## Sc5Se2S6 in P4332
r2SCAN+rVV10 results
formation energy: -1.99 eV per atom

## Mg2ZrIn4 in I4/mmm, no. 139
r2SCAN+rVV10 results
formation energy: -0.26 eV per atom

## BaCd17Zn18Se36 in I-42m, no. 121
HSEsol results
formation energy: -0.81 eV per atom

## Nb2AuN in Cmcm
r²SCAN results
formation energy: -0.74 eV per atom

## Mg3ZnO4 in Pm-3m, no. 221
r²SCAN results
formation energy: -2.62 eV per atom

## L12 Ag3Au in Pm-3m, no. 221
r²SCAN results
formation energy: -0.06 eV per atom

## SrPb2NdGaTi3O12 in P1, no. 1
r²SCAN results
formation energy: -2.85 eV per atom

## CuGaSnS4 in I-4, no. 82
HSE results
formation energy: -0.57 eV per atom

## Ra2P2S6 in P21/c, no. 14
r2SCAN+rVV10 results
formation energy: -1.37 eV per atom

## ZnCN2 in R-3m, no. 166
HSE results
formation energy: -0.01 eV per atom

## GaAlSb2 in I-42d, no. 122
r2SCAN+rVV10 results
formation energy: -0.22 eV per atom

## Ba3Cu2Sc2O5Te2 in I4/mmm, no. 139
HSE results
formation energy: -2.46 eV per atom